Computed values

4H-SiC, complex of Ti incorporated on the Si sublattice and a Si-on-C antisite, 4H polytype, charge +3, spin 1/2, on the quasi-cubic site of C and the quasi-cubic site of Si, about Cs symmetry, nucleus: Si with 3 C at 1.78 to 1.88 Å and 1 Ti at 2.25 Å, 2.25 Å from the atom with the most spin | r2SCAN on HSE06 geometries (remark: the ground state is unsure; the isotropic part lacks core polarization) | isotropic hyperfine constant a(²⁹Si) 22.3 MHz | anisotropic ²⁹Si hyperfine constant b (A∥ = a + 2b) 3.79 MHz
Si, complex of substitutional Ga and substitutional Au, charge -1, spin 1/2, about Cs symmetry, nucleus: Si with 3 Si at 2.32 to 2.36 Å and 1 Au at 2.36 Å, 4.1 Å from the atom with the most spin | r2SCAN on HSE06 geometries (remark: rough, as it's sensitive to the k-mesh; the isotropic part lacks core polarization) | isotropic hyperfine constant a(²⁹Si) 27.7 MHz | anisotropic ²⁹Si hyperfine constant b (A∥ = a + 2b) 1.91 MHz